Simulation summary

r²SCAN-D4//PBE0-D3(BJ) run on gas-phase reaction IrH(PF3)4 → Ir(PF3)4 + H (remark: not checked against measurements) finished: heat of reaction, ΔH, at 298 K = 337.4 kJ mol⁻¹